When a (001)-oriented surface of scheelite-type KO4I (9.7 Å slab) is calculated with LDA, the conduction band minimum below the vacuum level is 5.25 eV.
When In3Al3SbP3As2 [Cm] is calculated with PBEsol, the D_calc is 4.364 g/cm³, the average nearest-neighbor distance is 2.452 Å, the unit-cell edge length a is 15.30 Å, the unit-cell edge length b is 4.141 Å, the lattice parameter c is 9.853 Å and the angle β between the conventional lattice vectors a and c is 105.7 degrees.